DFT results

SevenNet-0 (machine-learned potential) run on RuCrMo₂N₄ (P3m1, no. 156) finished: elastic stiffness c44 = 51.13 GPa, Voigt-Reuss-Hill Poisson ratio ν_VRH = 0.383, speed of sound (longitudinal, polycrystalline) = 7.288 km s⁻¹, transverse acoustic velocity vT in polycrystalline form = 3.171 km s⁻¹, Debye temperature ΘD from the average sound velocity = 500.8 K
PBEsol+DMFT run on Co₃Ru₆Mo (P3m1, no. 156), biaxially strained by +1% in the (10-10) plane finished: largest persistent d-electron local moment in the paramagnet = 0.818 μ_B, largest unscreened (instantaneous) d-shell local moment = 1.766 μ_B, ratio of the quasiparticle effective mass to the band mass = 1.793
r²SCAN run on Sn₂Ru (P4/mmm, no. 123) finished: ρ = 9.075 g/cm^3, avg. NN distance rNN = 2.779 angstrom, length of lattice vector a = 3.178 angstrom, lattice constant c = 6.131 angstrom, mean distance between the tin site and the 5 closest atoms = 2.796 angstrom
PBEsol run on RbKCuP (P21/m) finished: E_f = -0.30 eV per atom
r²SCAN run on Al₃ZnPt₄Y₂ (P-4m2, no. 115) finished: volume per atom = 18.1 Å³/atom
r²SCAN run on FeNi₃ (I4/mmm, no. 139), keeping the Ni₃Al lattice (remark: doubtful: the average over energy may be far from the value at the Fermi level itself, and can even change the other way) finished: mean density of states in a window of roughly ±0.2 eV centred on EF = 0.884 states/eV per atom
PBEsol run on NdGaO3 (Pnma), +2% biaxial strain in the (001) plane finished: longest Nd–neighbour distance in the first coordination sphere = 2.707 angstrom, strain component in the direction normal to (001) = -1.873 %
optPBE-vdW run on FeNiAu2 (P4mm) finished: E_f = 0.05 eV per atom
r²SCAN run on AlMg₃B₈ (P6/mmm, no. 191) finished: E_f = -0.19 eV per atom
PET-OMAD-S (machine-learned potential) run on V4RhPt (F-43m), +3.6% biaxial strain in the (001) plane, other dimensions held finished: ΔE vs. the undeformed cell = 45.70 meV atom⁻¹, mean in-plane stress σ∥ (positive = tensile) = 14.37 GPa
HSE06 run on MnBa₂S₄ (Fmmm, no. 69) (remark: not the ground state) finished: calculated E_gap = 0.00 eV
r²SCAN run on CoIrMnGe (F-43m, no. 216) finished: elastic stiffness c12 = 183.6 GPa, elastic stiffness c44 = 112.2 GPa, maximum local spin moment = 3.545 μ_B, Voigt-Reuss-Hill Poisson ratio ν_VRH = 0.336, speed of sound (longitudinal, polycrystalline) = 5.150 km s⁻¹, transverse acoustic velocity vT in polycrystalline form = 2.561 km s⁻¹
r²SCAN run on β-Cu₂BaS₂, sheared by +5.4% between the [001] and [100] axes (remark: doubtful: the differences between the cells may be largely numerical noise or rounding; without LO-TO splitting) finished: highest Γ-point phonon frequency = 298 cm⁻¹
HSE06+D3(BJ) run on C7H5Br2NO2 (P-1) finished: calculated smallest valence-to-conduction band gap at the same k-point = 3.770 eV, harmonic average of the effective mass of holes over crystal directions = 2.558 mₑ
LDA run on MgGeAs2 (I-42d) finished: average electron effective mass = 0.06 mₑ
PBEsol run on AlAuPt₂ (P4/mmm, no. 123) finished: lowest zone-centre optic mode frequency (negative when imaginary) = 68.95 cm⁻¹